DFT results

Crystal & Symmetry & System & Functional & Remark & Result \\
\hline
TiN & Fm$\bar{3}$m & free-standing (100) nanofilm (thickness 0.85 nm), number of atomic layers: 4, T: 300 K, transport axis: [011] & r²SCAN & not checked against measurements & width-normalized ballistic conductance at ΔE$_F$ = -0.2 eV 11.4 G₀/nm; width-normalized ballistic conductance at ΔE$_F$ = -0.1 eV 12.1 G₀/nm; width-normalized ballistic conductance at ΔE$_F$ = +0.1 eV 15.1 G₀/nm; width-normalized ballistic conductance at ΔE$_F$ = +0.2 eV 15.9 G₀/nm \\
Si-alloyed polar Pca2₁ Hf$_{0.5}$Zr$_{0.5}$O$_2$ with Si on 6.25% of cation sites & - & ε$_{xx}$ = ε$_{yy}$ = +2% referred to the polar phase's (001) plane, this phase's own lowest-energy orientation, one SQS realization, Hf$_{15}$Zr$_{15}$Si$_2$O$_{64}$ & r2SCAN+rVV10 & not checked against measurements & E$_{rel}$ (reference: monoclinic film) 50.7 meV per formula unit \\
Gd-substituted polar orthorhombic ZrO$_2$ with Gd on 12.5% of cation sites and 3.12% of the O sites vacant to compensate it & - & 0 GPa, Zr$_{28}$Gd$_4$O$_{62}$ quasirandom supercell, single configuration & PBEsol & not checked against measurements; a more distorted form of the stress-free polar phase is lower & orientationally averaged ε$_∞$ 5.31 \\
monoclinic HfO$_2$ & P2$_1$/c & (N$_{i}$ + N$_{i}$) complex, charge -1, spin 1/2, about Ci symmetry, nucleus: Hf with 7 O at 2.09 to 2.35 Å and 2 N at 2.12 to 2.82 Å, 2.12 Å from the atom with the most spin, mean of 2 alike & HSE06 & hardly checked against measurements for such a metal; the orbital term is left out, and may be large; the isotropic part lacks core polarization & ¹⁷⁷Hf principal hyperfine coupling constant (smallest in magnitude) 94.0 MHz; ¹⁷⁷Hf HFC principal value A$_{ii}$ (second largest in magnitude) 96.2 MHz; hafnium-177 hyperfine interaction tensor eigenvalue farthest from zero 128 MHz \\
gaseous Mo(NtBu)2(NH2)2⁻ & - & doublet, anion of: diamidobis(tert-butylimido)molybdenum & ωB97X-D3(BJ) & - & zero-point energy correction 8.213 eV \\
TaN & P$\bar{6}$m2 & brittle cleavage parallel to the (11$\bar{2}$2) crystallographic plane, structure type WC, layer spacing d = 1.03 Å at the cleavage plane, two Ta–N-terminated surfaces & r²SCAN & - & decohesion stress at 0.15 Å opening without atomic relaxation 35.5 GPa; decohesion stress at 0.3 Å opening without atomic relaxation 53.3 GPa; decohesion stress at 0.45 Å opening without atomic relaxation 59.6 GPa; decohesion stress at 0.51 Å opening without atomic relaxation 60.0 GPa; decohesion stress at 0.6 Å opening without atomic relaxation 59.1 GPa; decohesion stress at 0.8 Å opening without atomic relaxation 52.4 GPa \\
wurtzite ZnO & P63mc & interstitial N, charge +1, spin 1, about Cs symmetry, nucleus: O with 4 Zn at 1.91 to 1.99 Å, 3.75 Å from the atom with the most spin, mean of 2 alike & HSE06 & - & principal component of A(¹⁷O) with the smallest absolute value -1.17 MHz; ¹⁷O HFC principal value A$_{ii}$ (second largest in magnitude) -1.26 MHz; largest-magnitude principal value of the ¹⁷O hyperfine tensor -3.33 MHz; core-polarization contribution to the ¹⁷O isotropic hyperfine coupling constant 0.41 MHz \\
CdI2-type PdTe$_2$ & - & - & RPBE + Boltzmann transport with electron-phonon scattering & the same calculation in r2SCAN missed its lab check; without dispersion, so weakly bound layers or chains may lie too far apart & electron-phonon resistivity at 295 K along [100] 24.4 uOhm cm; phonon-limited electrical resistivity along c at 295 K 29.7 uOhm cm; electron-phonon resistivity ρ$_e$-ph at 295 K (inverse of the orientationally averaged conductivity) 26.0 uOhm cm; electron mean free path λ at 295 K, from the ρλ product and the phonon-limited resistivity 5.69 nm \\
vacuum-separated Hf$_{0.5}$Zr$_{0.5}$O$_2$ (110) slab containing 8 cation layers and constructed from the monoclinic structure (space group P21/c) & - & layer-by-layer Hf/Zr alternation, 3 O-to-NH substitution(s) per surface in a 38 Å² cell & r2SCAN+rVV10 & not checked against measurements & surface energy σ (mean of both faces, relative to the crystal and free NH3 and H2O at 0 K) 3.2 J/m²; E$_{form}$ referenced to monoclinic P21/c bulk and free molecular NH$_3$ and H$_2$O at 0 K 951.2 meV per cation; ΔE$_{bulk}$ of the parent phase relative to the m-phase (P21/c) 0.4 meV per cation; E$_{sub}$ per O replaced by NH (referenced to the clean slab, NH$_3$ consumed, H$_2$O formed, negative if favored) 1.102 eV \\
WSi$_2$ & I4/mmm & Na$_{Si}$, element-rich limits at μ$_i$ = μ$_i$(pure element) or where a vacancy formation energy reaches zero, other compounds neglected & RPBE on r2SCAN geometries & not checked against measurements; may not be converged with the cell's size & heat of solution of bulk sodium at the W-rich limit 2.90 eV; heat of solution of bulk sodium at the Si-rich limit 3.36 eV \\
amorphous WO$_3$ with an OH density of 4.1 nm⁻², as a model of native W oxide & - & reaction Ru(cymene)(chd) → C16H21Ru* + H* (by C-H scission; Ru(cymene)(chd) = (1,3-cyclohexadiene)(p-cymene)ruthenium), in-plane cell area 1.46 nm² & HSE06-D3(BJ)//r2SCAN+rVV10 & r2SCAN+rVV10 missed its lab check on barriers; a lower path may exist; an electron probably moves on adsorption; its electronic state is in doubt; one patch of a glass that a learned potential made; the adsorbed molecule is an ion & activation barrier from the adsorbed state 1.50 eV \\
gaseous BH(CO) & - & name: carbonylhydridoboron & B2GP-PLYP-D3(BJ)//ωB97X-D3(BJ) & not checked against measurements & IE_v 9.33 eV; adiabatic ionisation energy 9.13 eV; EA_vert 0.98 eV; EA_ad 1.10 eV; anion vertical electron detachment energy (VEDE) 1.17 eV \\
amorphous In-Zn mixed oxide with a molar In-to-Zn ratio of 1:2 & - & O atom (bonded to 1 In and 3 Zn; 3.29 Å from the defect) at interstitial H (charge -1; as a hydroxyl; nearest metals Zn at 2.5 Å, Zn at 2.5 Å, In at 2.5 Å, Zn at 2.6 Å and Zn at 2.8 Å) & r²SCAN & not checked against measurements; a learned potential made the glass; metals trap two of the electrons, and in HSE06 such forms are almost never as stable as charge +1; without the cell's charged background, about 0.2 eV higher per unit of positive charge; with the core hole its sign may differ & ΔE$_B$(O 1s, initial state) with respect to the pristine-film O average 0.26 eV; O 1s binding energy shift without final-state effects, relative to the same atom in the absence of the defect 0.13 eV \\
CCHCHCCHO* → CHCCHCHC* + O* on Rh(211) & - & - & harmonic transition-state theory on r2SCAN+rVV10//rev-vdW-DF2 & the same calculation in rev-vdW-DF2 missed its lab check on barriers; the slab's lower magnetic state isn't used & log10 of the forward rate coefficient in s⁻¹ at 200 °C 3.9; log10 of the forward rate coefficient in s⁻¹ at 300 °C 5.5; log10 of the forward rate coefficient in s⁻¹ at 400 °C 6.6; common logarithm of the rate constant of the back reaction in s⁻¹ per site, at 300 °C and unit coverages 2.0 \\
rhombohedral MoS$_2$ & - & Fe$_{i}$, using elemental reference phases for the atomic chemical potentials & rev-vdW-DF2 with HSE06 band edges & a lower state may be missing; not checked against measurements & formation energy (E$_F$ = E$_g$/2) 1.60 eV; lowest-formation-energy charge state at midgap 1 e \\
CH$_3$O_ads → HCHO_ads + H_ads on silicon-terminated NbSi$_2$(10$\bar{1}$2) & - & - & RPBE//rev-vdW-DF2 & not checked against measurements; the surface itself rearranges & ΔE of reaction with adsorbates at infinite separation 0.51 eV \\
missing O atom at the (100) 180° domain wall of ferroelectric orthorhombic ZrO$_2$ (space group Pca2₁) & - & with the tetragonal pattern reversed and the polar layers in register, charge +2, defect at (0.25, 0.25, 0.25) of the non-polar parent's cell, 4-fold O site, one defect per 51 Å² of wall, wall moving with oxygen crossing the cation plane & PBEsol on r2SCAN+rVV10 geometries & not checked against measurements; the wall slides freely from some places; uncorrected for its images' field, which can attract the wall & highest overall energy barrier for domain-wall motion past the defect in the easier direction 0.397 eV; E$_a$ for domain-wall motion past the defect (overall, hard direction) 0.404 eV \\
amorphous mixed oxide of indium, gallium and zinc in the atomic proportions 4:2:3 & - & O atom (bonded to 3 In; 3.15 Å from the defect) at an O vacancy holding one H (charge -1; as H on metal; the missing O was bonded to 2 In and 1 Zn; nearest metals In at 1.7 Å, In at 2.1 Å, Zn at 2.1 Å, In at 3.4 Å and In at 3.5 Å) & HSE06 on r2SCAN geometries & such values missed their lab check; a learned potential made the glass; metals trap two of the electrons, and in HSE06 such forms are almost never as stable as charge +1; the sign means little, as η is near 1 & C_Q(¹⁷O) 3.45 MHz \\
amorphous InGaZnO4 & - & Ga atom (bonded to 4 O; 2.89 Å from the defect) at an O vacancy (charge +2; the missing O was bonded to 2 In, 1 Ga and 1 Zn; nearest metals In at 2.3 Å, In at 2.3 Å, Zn at 2.5 Å, Ga at 2.9 Å and Ga at 3.2 Å) & LAK on r2SCAN geometries & such values missed their lab check; a learned potential made the glass & C_Q(⁷¹Ga) 28.4 MHz \\
wurtzite AlN with Si on 6.25% of the cation sites and compensating vacancies on 2.08% of the cation sites & - & (0001) film at +2% biaxial strain, one quasi-random Al44Si3N48 cell & r²SCAN & not checked against measurements & a-axis length 3.160 Å; unit-cell edge c 4.915 Å \\
Au & Fm$\bar{3}$m & glide on (111) with slip vector 1/6[11$\bar{2}$], ε$_{zz}$ = +3% (z ∥ plane normal), enthalpy at the corresponding fixed σ$_{zz}$ & r²SCAN & not checked against measurements & unstable SFE with out-of-plane relaxation only 33.7 mJ/m²; normalized displacement at the GSFE curve maximum, with atoms relaxed only normal to the fault plane 0.55; peak restoring shear stress from the GSFE curve, normal-only relaxation 0.62 GPa; generalized stacking fault energy (GSFE) at the end of the slip path, relaxed only normal to the fault plane 12.7 mJ/m² \\
the reaction SiHF3* → SiHF2* + F* on Ir(111) & - & - & rev-vdW-DF2 & this method missed its lab check; it probably has a faster way to split & E$_a$ from the adsorbed reactant 1.01 eV; energy of the activated complex relative to the reactant in the gas phase 0.79 eV \\
wurtzite GaN & P6$_3$mc & Mn$_{Ga}$, charge +2, spin 1, about C3v symmetry, nucleus: Ga with 4 N at 1.94 to 1.97 Å, 6.08 Å from the atom with the most spin, mean of 6 alike & HSE06 & the isotropic part lacks core polarization & A$_{iso}$(⁶⁹Ga) 1.41 MHz; axial hyperfine coupling constant b of ⁶⁹Ga (with A∥ = a + 2b) 0.07 MHz \\
reaction 2 Ni(CH2CHCH2)Cp(g) + 1/2 Si2Cl6(g) + 11/10 H2(g) → Ni2Si(s) + 16/5 CpH(g) + 3 HCl(g) & - & - & r2SCAN+rVV10//rev-vdW-DF2 & this method missed its lab check, putting depositions too far uphill & electronic contribution to the reaction energy 0.50 eV; free energy change of the reaction at 200 °C, 1 bar of each gas -1.41 eV; free energy change of the reaction at 300 °C, 1 bar of each gas -1.78 eV; free energy change of the reaction at 400 °C, 1 bar of each gas -2.14 eV \\